DLPNO-CCSD(T)/CBS//B3LYP-D4 plus ωB97M-V/SMD solvation run on the aqueous cleavage of the B-N bond of B(OH)2-NHBH2 (a cluster model of boron nitride) by water, 3 further explicit waters, in pure water, associative path (remark: this method missed its lab check; a lower path may exist) finished: log10 k (Eyring, per bond, k in s⁻¹, 25 °C, pure water) = -6.2
r2SCAN+rVV10 run on hydrogen-passivated Ge(100)-2×1 surface with one hydrogen atom on each dimer atom, etch step (*Ge)2(*GeH)Ge• + SF4(g) → (*Ge)2(*GeH)GeF + SF3(g) (the dangling bond taking F from SF4), 1.28 nm² cell (remark: not checked against measurements) finished: energy change on adsorption of the intact reactant (negative if bound) = -0.51 eV, reaction energy from separated reactants to adsorbed products = -1.21 eV
HSE06 hybrid DFT run on orthorhombic Hf0.5Zr0.5O2(100) on amorphous Al2O3, added O atom (bonded to 1 O at 1.45 Å and 1 Al at 1.81 Å with an angle of 96°; 4.1 Å into the amorphous Al2O3 from the interface) at interstitial O (charge 0; 4.1 Å into the amorphous Al2O3 from the interface) in a stack (remark: one small model of the interface; the alloy is an ordered stand-in; a lower structure may be missing) finished: ground-state intrinsic atomic orbital charge q_IAO of O = -0.48 e
r2SCAN meta-GGA run on ZnTe in F-43m, Cu on Zn's site, net spin 1 μB at charge 0 and 0 μB at charge -1 (remark: depends on the cell's size; such values missed their lab check) finished: 0 K emission peak width (FWHM) for capture of a CBM electron by the 0 charge state = 0.08 eV, photoluminescence linewidth at 0 K for recombination of a valence-band hole with the defect in charge state -1 = 0.08 eV